DFT results

Within PBEsol on HSE06 geometries, Al on In's site next to Zn on In's site in bixbyite In2O3 (space group Ia-3) (charge 0, spin 1/2, on the In site with 6 O at a mean 2.18 Å and the In site with 6 O at a mean 2.19 Å, about C1 symmetry, nucleus: In with 6 O at 2.13 to 2.27 Å, 4.89 Å from the atom with the most spin) (remark: a lower, rearranged state exists; the isotropic part lacks core polarization) is found to have an A_iso(¹¹⁵In) of -33.3 MHz and a ¹¹⁵In anisotropic HF coupling A_aniso (A∥ = A_iso + 2A_aniso) of 1.67 MHz.